## Cr4As2O9 (P321)
r²SCAN+rVV10 results
ΔHf: -2.1 eV/atom

## tetragonal lithium iron orthosilicate (P-42m, no. 111)
r²SCAN+U results
computed smallest direct band-gap energy Eg,dir: 3.28 eV